Computed values

* CaBaHfZrO6 (Pm): GGA-PBEsol cell volume per atom 13.9 Å^3/atom
* MoSeTe (Pmn2_1), free-standing 2D crystal, 2 layers: PBE+D3(BJ) energy of cleavage 0.62 J/m2
* In6P3Sb2As (Cm): PW91 computed bandgap 0.00 eV
* NbSnPtS6 (Cm), free-standing 2D crystal, 1 layer: PBE+D3(BJ) energy of cleavage 0.43 J/m2
* PtSeTe (P-3m1), (10-10) surface, 6.8 Å film: GGA-PBEsol mean nearest-neighbour (NN) spacing 2.556 Å, vertical distance between the film's topmost and bottommost nuclei 5.354 Å, smallest interatomic separation 2.492 Å
* (010) Ge3Sn surface (P2_1/m), 8.2 Å film, hydrogen-capped: GGA-PBEsol valence band maximum below the vacuum level 4.66 eV
* Ag2Ni3Sn2 (Cm), (010) surface, 10.0 Å film: r2SCAN meta-GGA electron work function 4.50 eV
* (010) ZrGeO4 surface (Cmmm), 10.1 Å film: r2SCAN meta-GGA electron affinity 5.92 eV
* (010) MoAl2 surface (Cmmm), 6.1 Å film: DFT-LDA DOS near E_F (about ±0.2 eV) 0.952 states/eV per atom
* Al4InAs3Sb2 (Cm): LAK (remark: doubtful: it includes the strain energy of another functional's geometry) formation energy per atom -0.39 eV atom⁻¹
* Zn5CdSe3Te3 (P31m): GGA-PBEsol CBM effective mass 0.08 m₀
* MgFeB4 (P6/mmm), substitutional Mn impurity at the Mg site, 1 in 4: PET-OMat-S (machine-learned potential) energy of substitution 0.14 eV
* Bi2O2Se (I4/mmm): r2SCAN meta-GGA computed bandgap 0.74 eV
* Nb5W3C8 (I4/mmm): LAK (remark: doubtful: it includes the strain energy of another functional's geometry) mixing energy relative to NbC and WC in the Fm-3m structure -5.633 meV per atom
* In3Al2P5 (R3m): GGA-PBE hole effective mass (harmonic mean over directions) 0.227 m₀
* Mg2AgCuSb2 (R3m), Zn substituting for Cu, 1 in 4: PET-OMat-S (machine-learned potential) energy of substitution 0.56 eV
* ThOSe (P4/nmm), neutral Se vacancy, 24-atom cell: r2SCAN meta-GGA mean outward displacement of first-shell atoms from the defect site -0.026 Å, largest displacement magnitude among host-lattice atoms 0.073 Å
* RbKSn8P6O24 (R3): MACE-MPA-0 (machine-learned potential) cell volume per atom 18.7 Å^3/atom
* PbRuO3 (I4/mcm): GGA-PBE computed bandgap 0.00 eV
* Zn6S5Se (P3m1), substitutional Cd impurity at the Zn site (site 5 of 6), 1 in 18: PET-OMat-S+D3(BJ) (machine-learned potential) energy of substitution 0.40 eV
* NaLiS3 (Cmc2_1): GGA-PBEsol (remark: doubtful: the cell and its end members may not have kept one structure) mixing energy relative to Na2S3 and Li2S3 in the Cmc21 structure -8.458 meV per atom
* Si2N2O (Cmc2_1), neutral vacant N site, 30-atom cell: r2SCAN meta-GGA net spin magnetization integrated over the cell 1 μB, largest atomic spin magnetic moment 0.181 μB
* (100) Ti2SiGe surface (C2/m), 4.3 Å film: DFT-LDA E_surf 1.23 J/m2
* (100) tetragonal rutile VO2 surface, 6.8 Å film: r2SCAN meta-GGA DOS near E_F (about ±0.2 eV) 0.347 states/eV per atom, spin polarisation in the vicinity of the Fermi level 100 %, largest atomic spin magnetic moment 1.222 μB
* (10-10) IrPd3 surface (P-3m1), 7.0 Å film: rVV10 DOS near E_F (about ±0.2 eV) 1.672 states/eV per atom
* In2Al2P3As (Pmm2): GGA-PBE VRH shear modulus G 36.36 GPa, Young's modulus (Voigt–Reuss–Hill average) 92.37 GPa
* (100) CoNiGeSi surface (P2_1), 9.0 Å film: GGA-PBEsol DOS near E_F (about ±0.2 eV) 0.609 states/eV per atom
* Ge2SSe, substitutional Al impurity at the Ge site (next to 2 S and 1 Se) in a sheet, 25% Al: GGA-PBE (remark: doubtful: the moment doesn't fit the electron count, so bands are partly filled on this k-mesh) net spin magnetization integrated over the cell 0.880 μB, largest atomic spin magnetic moment 0.196 μB
* Ag3Sb (Pmmn), under +2% of biaxial strain in the (010) plane: GGA-PBE DOS near E_F (about ±0.4 eV) 0.246 states/eV per atom
* (001) CaI2 surface (Pnnm), 13.7 Å film: HSE06@PBE valence band maximum below the vacuum level 6.75 eV
* Co2RhIr (Pmm2): PET-OMat-S (machine-learned potential) cell volume per atom 12.6 Å^3/atom
* NiSeS (P2_1/c): PET-OMat-S (machine-learned potential) compression modulus 87 GPa